At the HSE level, Li2Sc2NiPdPb2 (P-4m2) shows a calculated lowest direct bandgap of 0.56 eV, a calculated Eg (with SOC) of 0.33 eV and a calculated minimum vertical band gap in the presence of SOC of 0.55 eV.